Calculated properties

4H-carborundum, W dopant on a Si site (W(Si)), 4H polytype, quasi-cubic (k) Si site, charge +2 | DFT (r2SCAN) | W-C bond length (4 nearest C atoms): 1.96 Å | W–C bond-stretching force constant (4 nearest C neighbours): 19.2 eV/Å²